| Formula | Functional | Remark | log10 of the backward rate constant in site⁻¹ s⁻¹ at 300 °C and unit coverages |
|---|---|---|---|
| ZnI(a) → Zn(a) + I(a) dissociation step on the Mo(110) facet | harmonic transition-state theory on r²SCAN+rVV10//rev-vdW-DF2 | the same calculation in rev-vdW-DF2 missed its lab check on barriers; the path may rise further; the barrier may be far too high, as the path may not begin at the reactant's lowest pose; the path may not begin at the reactant's pose; only an estimate, as no saddle converged | 2.1 |